DFT results

According to PBEsol+D3(BJ), the (010) surface of Mg2ZnO3 in Immm (6.4 Å film) (remark: doubtful: it includes the strain energy of another functional's geometry) has a surface energy of 1.6 J/m².
At the rev-vdW-DF2 level, the point defect V(Nb)^× in NbWTe4 in P-6m2 (24-atom cell, from the pure elements) shows a formation energy of 2.5 eV.
At the hybrid DFT (HSE06) level, WMo2Si6(001) surface in C222 (6.6 Å film) shows a computed band gap of 0.0 eV.
At the DFT (r2SCAN) level, the point defect H(O) in alpha-quartz silicon(IV) oxide in P3221 (1 in 18) shows a net spin moment of the cell of 1 μB and a largest spin moment on one atom of 0.101 μB.
At the rev-vdW-DF2 level, the point defect S(P)^× in manganese thiophosphate (MnPS3) in C2/m (30-atom cell) shows a mean outward shift of the defect site's first shell of neighbours of 0.130 Å and a largest shift of a host atom of 0.579 Å.
According to DFT-PBE, a sheet of WSSe (remark: doubtful) has an electron affinity of 4.1 eV.
According to DFT-PBE, a 2D sheet of ordered Sb2Te2.5S0.5 has an electron effective mass of 0.12 electron masses.
According to PBE+D3(BJ), a sheet of Hg2PBr in R3m (3 layers) has a mean distance to the nearest neighbour of 2.579 Å, a height between the outermost atoms of 18.73 Å and a mean spacing of the layers of 7.336 Å.